Compound	Symmetry	System	Theory	Lowest optical phonon at the zone centre (negative if imaginary) [cm⁻¹]
Ni3AgCu2Al2	Pmmm	-	MACE-MPA-0 (machine-learned potential)	105.0
Cu4MgCd3Bi4	P-43m	-	PET-OMAD-S (machine-learned potential)	53.80
triclinic C₁₅Bi₂O₁₅W₃	P1̄	at p = 2 GPa	r2SCAN+rVV10	18.59
trigonal SrMgHg₂In₂	P3̄m1	-	PET-OMat-S (machine-learned potential)	28.81
tetragonal VMo₅Si₂	P4̄m2	-	MACE-MPA-0 (machine-learned potential)	134.4
tetragonal Cd₄Cu₃	I4/mmm	-	r2SCAN	42.26
In2GaAlSb4	Amm2	+1% biaxial strain in the (001) plane, other dimensions held	PBEsol	35.16
tetragonal MgCu₂SiS₄	I4̄2m	-	r2SCAN	81.80